Simulation summary

Task: estimate the r²SCAN on r²SCAN+rVV10 geometries result for a T-phase (P42/nmc) Hf0.5Zr0.5O2 (001) film with 6 layers of metal ions and vacuum on both sides (indexed on a 3.6 × 3.6 × 5.2 Å cell, Hf and Zr in alternate planes, at -1.5% biaxial strain, bare) (remark: not checked against measurements).
Answer: surface energy (mean of both faces, relative to the equally strained crystal) 1.39 J/m2, energy relative to the bulk monoclinic (P21/c) phase without strain 510.2 meV per cation, energy of the equally strained crystal that it was cut from relative to the bulk monoclinic (P21/c) phase without strain 150.2 meV per cation and magnitude of the difference between its faces' vacuum levels 0.00 eV

Q: What does r²SCAN+rVV10 give for the etch step (*O)3SiF + Cl2(g) → (*O)2SiClF + *OCl (Cl2 breaking the Si-O back bond) on amorphous SiO2 with a surface OH density of 4.1 nm⁻² (at the Si that starts bonded to F at 1.58, O at 1.60, O at 1.61 and O at 1.63 Å, whose 1.63 Å bond breaks, 1.45 nm² cell) (remark: one patch of a glass that a learned potential made; one site of one small amorphous model; the reference surface relaxed to a lower form; the surface is metastable, as it has a lower form)?
A: The length of the new Si-Cl bond in the product is 2.02 Å and the length of the new O-Cl bond in the product is 1.69 Å.

Q: What does HSE06 on r²SCAN geometries give for an O atom (bonded to 2 In and 1 Zn; 3.73 Å from the defect) at interstitial H (charge -1; as a hydroxyl; nearest metals Ga at 2.4 Å, In at 2.5 Å, Zn at 2.6 Å, In at 2.6 Å and Ga at 3.5 Å) in amorphous InGaZnO4 quenched at 3 K/ps (remark: such values missed their lab check; a learned potential made the glass; metals trap two of the electrons, and in HSE06 such forms are almost never as stable as charge +1; includes a lasting rearrangement of the glass)?
A: The quadrupole coupling C_Q of ¹⁷O is 5.14 MHz.

Q: What does r²SCAN with HSE06 band edges give for an arsenic dopant on an aluminum site (As_Al) in ordered In0.125Al0.875N (Cm) (an ordered alloy, on the 2a site with 4 N neighbours at a mean 1.91 Å, with the pure elements as reservoirs) (remark: not checked against measurements)?
A: The formation energy with Fermi level in mid gap is 5.04 eV and the most stable charge with Fermi level in mid gap is 2 e.